{"compound": "Q³ α-cristobalite SiO2(101) surface (4.9 SiOH nm⁻²)", "system": "band of the antisymmetric B-O stretch of OH bonded to B (one mode per cell) at the reacting site before the step B-O-H* + Hf(NMe2)4 → B-O-Hf(NMe2)3* + HNMe2 (earlier: BCl3 binds at O-H and loses Cl as HCl, then H2O replaces the grafted group's Cl with OH, releasing HCl (twice)), 1.6 nm² cell", "method": "rev-vdW-DF2", "remark": "such values missed their lab check in r2SCAN+rVV10", "harmonic frequency [1/cm]": 1338}